Computed values

Na₂CeYTe₄ (P2/m) / r²SCAN+rVV10 / ΔHf -1.57 eV/atom
C₁₆H₁₇NSi (P2₁/m) / r²SCAN+rVV10 / ΔHf -0.06 eV/atom